Simulation summary

DFT (PBE) gives a nanosheet of In4SSe5 (remark: doubtful: it includes the strain energy of another functional's geometry) a formation energy per atom of -0.48 eV/atom. PBE+U predicts that orthorhombic CuNi5F12 (space group #65) has a formation energy per atom of -2.25 eV/atom. GW (G₀W₀@PBE) predicts that monoclinic GeSiO4 (space group #14) has a calculated VBM–CBM gap of 5.20 eV. DFT-LDA predicts that L21 Ni2VSn has a DOS within ~0.2 eV of EF of 1.117 states/eV per atom, a Fermi-surface average of vF of 2.084 10⁵ m/s, a spin polarization around the Fermi energy of 43.62 % and a highest spin moment of any atom of 0.494 μB. DFT (r2SCAN) predicts that ω-Zr (space group P6/mmm) has a DOS within ~0.2 eV of EF of 0.866 states/eV per atom and a Fermi-surface average of vF of 3.505 10⁵ m/s. MACE-MPA-0 (machine-learned potential) predicts that Fe3Ni (space group Pm-3m) (on the lattice of Fe3Pt) has a bulk modulus of 105 GPa. DFT (PBE) gives Co2CuAl2 (space group R-3m) (-2.4% biaxial strain in the (0001) plane) (remark: doubtful) a net magnetization of 0.49 Bohr magnetons per atom. DFT (r2SCAN) gives rhombohedral Zn2SeTe (space group #160) (under uniaxial strain of +2% in the [0001] direction) a strain averaged over the two transverse directions of -0.496 %. PBEsol+D3 predicts that rhombohedral TlBi (space group #166) (remark: doubtful: it includes the strain energy of another functional's geometry) has an energy relative to the CsCl-type phase of -47.39 meV atom⁻¹. DFT (r2SCAN) predicts that orthorhombic HfZr2GeO8 (space group #38) has a volume of 11.0 A^3/atom. DFT (r2SCAN) predicts that tetragonal In3GaTe4 (space group #121) (remark: without LO-TO splitting) has a maximum zone-center phonon frequency (no LO-TO splitting) of 205 cm⁻¹. DFT (PBEsol) predicts that Zr3Ta2 (space group P3m1) has a mass density of 10.40 g/cm^3, a mean nearest-neighbor separation of 2.997 angstrom, a lattice parameter a of 2.997 angstrom, a unit-cell parameter c of 26.10 angstrom and an average Zr-site bond length (12 nearest neighbors) of 3.084 angstrom.